PbSiCl6 [C2] (-1.2% uniaxial strain along [100]) was studied in PBE+D3(BJ), where its a-axis lattice constant equals 6.604 Å, its b equals 12.07 Å, its c equals 6.085 Å, its density equals 3.331 g/cm^3, its mean NN distance equals 2.312 Å and its smallest first-neighbour distance of chlorine equals 2.211 Å.